DFT results

r²SCAN predicts that a Ca<sub>Y</sub> center in Cu1 Ru1 Y1 (No. 12) (1 of 12 replaced) has a substitution energy of 0.66 eV.

HSE06 gives the (001) surface of Mg5Rh4Ga2 (P-1) (14.9 Å film) a work function of 4.34 eV.

vdW-DF2 predicts that Pb1 Sn1 Te2(11-20) surface (No. 160) (8.8 Å thin film) has a calculated smallest direct gap of 0.896 eV.

PET-OMAD-S+D3(BJ) (machine-learned potential) predicts that Cs3KAu4 (Im-3m) has a formation energy of -0.10 eV per atom.

HSE06 gives a (11-20) slab of ordered InP<sub>0.75</sub>Sb<sub>0.25</sub> (~11 Å thick ({110} of the parent cubic lattice), outermost Sb replaced by As) an ionization potential of 5.27 eV.

HSE06 predicts that ordered In<sub>0.5</sub>Al<sub>0.5</sub>As<sub>0.5</sub>Sb<sub>0.5</sub>(11-20) surface (No. 156) (4.3 Å thin film) has a surface energy of 0.39 J/m².

r²SCAN predicts that Co1 Fe1 Ni2 Ru3 (No. 38) (remark: doubtful) has a net magnetic moment of 0.48 μB per atom.

GGA-PBEsol predicts that a Cu<sub>Ca</sub> center in ordered Sr<sub>0.8</sub>Ca<sub>0.2</sub>O (No. 87) (1 of 4 replaced) has a substitution energy of 6.12 eV.

r²SCAN gives ordered Rb<sub>0.5</sub>K<sub>2.5</sub>P(11-20) surface (No. 156) (14.1 Å thin film) a surface energy of 0.27 J/m².

TASK gives an Al<sub>Ga</sub>[0] center (4-fold site) in ordered CaIn<sub>0.5</sub>Ga<sub>1.5</sub>Al<sub>2</sub> (No. 115) (40-atom supercell) a density of states within about 0.4 eV of the Fermi level of 0.195 states/eV per atom.

HLE16 gives ordered IrAsTe<sub>0.5</sub>Se<sub>0.5</sub> (No. 4) a mean electron effective mass of 0.33 electron masses.

HISS predicts that Ba1 In1 Pd1 Sn2(1 0 0) surface (No. 107) (4.8 Å thin film) has a calculated band gap of 0.00 eV.

SOGGA gives a Pt<sub>Si</sub> center in Mn5Si3-type Nb<sub>5</sub>Si<sub>3</sub> (8.33% Pt-doped) a density of states within about 0.4 eV of the Fermi level of 0.699 states/eV per atom.

GGA-PBEsol gives a U<sub>W</sub>[0] center in B4 U1 W1 (No. 65) (24-atom supercell) a density of states within about 0.4 eV of the Fermi level of 0.820 states/eV per atom, a spin polarisation near the Fermi level of 4.63 % and a largest spin moment on one atom of 0.387 μB.

TM predicts that Ti3S (Cmcm) has a density of states within about 0.2 eV of the Fermi level of 0.741 states/eV per atom.

AM05 predicts that an I<sub>S</sub> center in Pt1 S1 (No. 84) (1 of 16 replaced) has a calculated gap between filled and empty levels of 0.000 eV.